DFT results

mTASK gives rhombohedral HgMg3S3Te (R3m, rhombohedral) an electron effective mass of 0.60 mₑ.

DFT-HSE06 predicts that rhombohedral Cu2AlInO4 (R-3m, rhombohedral) (on the lattice of Cu2InGaO4) has a calculated min. direct gap of 2.956 eV, a polycrystalline shear modulus in the Voigt-Reuss-Hill approximation of 47.77 GPa, an E_Hill of 127.7 GPa, an elastic stiffness coefficient c11 of 176.1 GPa, an elastic stiffness coefficient c12 of 81.00 GPa and an elastic stiffness coefficient c13 of 83.91 GPa.

MS2 gives monoclinic ZrSeTe (C2/m, monoclinic) a calculated bandgap energy of 0.00 eV.

DFT-PBEsol gives tetragonal Pb2ZrO4 (I4/mmm, tetragonal) a min. optical phonon freq. at Γ (imag. as negative) of -107.3 cm^-1, an orientationally averaged electronic relative permittivity εr,∞ of 7.394 and a n∞ (orientational average) of 2.719.

DFT-PBEsol predicts that monoclinic Cu2B2S3Se (Pc, monoclinic) has a heat of formation of -0.34 eV/atom.

DFT-r2SCAN predicts that orthorhombic Ir2PtNi (Cmcm, orthorhombic) has a mean atomic volume of 13.7 A^3/atom.

DFT-HSE06 gives scheelite GdAsO4 a magnetic moment of 1.17 Bohr magnetons per atom.

DFT-r2SCAN gives tetragonal FeNi9Cu2 (P4/mmm, tetragonal) (-2.4% uniaxial strain along [001]) an a-axis lattice constant of 3.546 Å, a c-axis length of 10.22 Å, a volumetric mass density of 9.186 g/cm^3, a mean nearest-neighbour distance of 2.455 Å, a minimum first-shell distance around Fe of 2.454 Å and a d_max from Fe to its first coordination shell of 2.508 Å.

BEEF-vdW gives trigonal SnGeSSe3 (P3m1, trigonal) (+0.8% biaxial strain in the (0001) plane) an E_strained − E_unstrained of 1.339 meV/atom and a mean in-plane stress (negative in compression) of 0.886 GPa.

DFT-HSE06 gives cubic Sr2HfPtO6 (Fm-3m, cubic) (at 5 GPa) an E_onset (α = 10 μm⁻¹) of 5.222 eV, an optical reflectivity at a wavelength of 589 nm of 12.59 %, a real part of the complex refractive index at 589 nm of 2.100, an extinction coefficient k at 589 nm of 0.000, a real part of the complex refractive index at 193 nm of 2.756 and an extinction coefficient k at 193 nm of 0.418.

PET-OMAD-S (machine-learned potential) gives hexagonal Y3Rh2ZnIn3 (P-62m, hexagonal) an elastic stiffness coefficient c44 of 54.54 GPa, a νH of 0.319, a longitudinal wave speed cL in a polycrystal of 4.214 km/s, an isotropic aggregate VS of 2.170 km/s and a Debye temperature from elastic constants of 263.2 K.

DFT-r2SCAN gives tetragonal MgRuCo2C (P4/mmm, tetragonal) (-3% biaxial strain in the (001) plane) (remark: doubtful) an E_strained − E_unstrained of 29.69 meV/atom and a mean in-plane stress (negative in compression) of -14.59 GPa.

DFT-PBEsol gives TiNi2 (Fd-3m) a volumetric mass density of 7.575 g/cm^3, a mean nearest-neighbour distance of 2.474 Å, an a-axis lattice constant of 6.617 Å and a mean Ni-site bond distance (CN = 6) of 2.340 Å.

DFT-PBEsol predicts that tetragonal Zr3MoC4 (I4/mmm, tetragonal) has an elastic stiffness coefficient c33 of 555.2 GPa, an elastic stiffness coefficient c44 of 159.3 GPa, a νH of 0.216, a longitudinal wave speed cL in a polycrystal of 8.370 km/s, an isotropic aggregate VS of 5.035 km/s and a Debye temperature from elastic constants of 725.1 K.

DFT-PBEsol predicts that rhombohedral PbNiC2O6 (R-3m, rhombohedral) has a mean atomic volume of 11.3 A^3/atom.

BLYP predicts that tetragonal Ge6Si3C (I-4m2, tetragonal) (remark: doubtful) has an electronic density of states near the Fermi level (within about 0.2 eV) of 0.033 states/eV per atom.